Formula	Space group	Method	Remark	Result
KCsS	No. 194	LMBJ	doubtful	hole effective mass mh* harmonically averaged over directions 1.642 mₑ
Au3BiSe4	No. 12	r2SCAN meta-GGA	-	D(E) averaged from about 0.2 eV below to about 0.2 eV above EF 0.240 states/eV per atom
YZrZn2	P4/mmm	DFT (PBEsol)	-	average volume per atom 19.7 Å³ per atom
MgCd3Te3S	No. 8	HSEsol	-	longitudinal sound speed in the polycrystalline material 3.607 km/s; S-wave velocity of the polycrystalline material 1.732 km/s; Debye temperature (elastic) 184.6 K